Computed values

HSE12 run on In2Al5P3As4 (space group R3m), Sn substituting for P (next to 4 Al), 1 in 9 finished: calculated widest gap near the Fermi level = 1.192 eV, calculated gap between filled and empty levels = 0.439 eV, net spin moment of the cell = 1 μB, largest spin moment on one atom = 0.178 μB
DFT-LDA run on PtS2 (space group P6_3mc), freestanding sheet, 2-layer slab finished: cleavage energy = 0.25 J/m2
DFT (r2SCAN) run on VIr2Al8 (space group Immm), Si substituting for Al (next to 7 Al, 3 Ir and 1 V), 1 in 32 finished: density of states within about 0.4 eV of the Fermi level = 0.173 states/eV per atom
r2SCAN+SOC run on GaZnAg (space group I4mm), Zn-site Cd (Cd_Zn), sublattice concentration 1/9 finished: substitution energy = 0.17 eV
DFT-LDA run on Ag3Pt5 (space group Cmmm) finished: density of states within about 0.4 eV of the Fermi level = 0.859 states/eV per atom
r2SCAN+D3(BJ)-ATM run on ordered InTe0.375Se0.5S0.125 (space group P3m1), Se-site P (P_Se) (site 3 of 4), sublattice concentration 1/12 (remark: doubtful: the moment doesn't fit the electron count, so bands are partly filled on this k-mesh) finished: net spin moment of the cell = 0.556 μB, largest spin moment on one atom = 0.130 μB
optB86b-vdW run on TaSe2 (space group P-6m2), Ru substituting for Ta (site 1 of 3), 1 in 16 (remark: doubtful: the cells may differ in a second way, such as a distortion that only some of them made, so their differences needn't come from the stated change) finished: density of states within about 0.4 eV of the Fermi level = 0.549 states/eV per atom
MACE-MPA-0 (machine-learned potential) run on GaV4MgC2 (space group P-6m2), neutral Ga on the Mg site (Ga_Mg), 32-atom supercell, referenced to the pure elements finished: formation energy = -1.29 eV